First-principles data

At the GGA-PBE level, intermetallic Co3Pt2Cu3 [P-4m2] (remark: doubtful: it includes the strain energy of another functional's geometry) shows a heat of formation of 0.02 eV atom⁻¹.

At the RPBE level, the lithium tantalum niobium oxide Li2TaNbO6 [R-3] (remark: doubtful: it includes the strain energy of another functional's geometry) shows a heat of formation of -2.43 eV atom⁻¹.